Computed values

formula & symmetry & method & result \\
\hline
Sr5CaO6 & C2/m & hybrid DFT (HSE06) & computed smallest direct gap 4.946 eV \\
tetragonal TiNbS & P4/nmm & SOGGA & density of states within about 0.2 eV of the Fermi level 0.602 states/eV per atom \\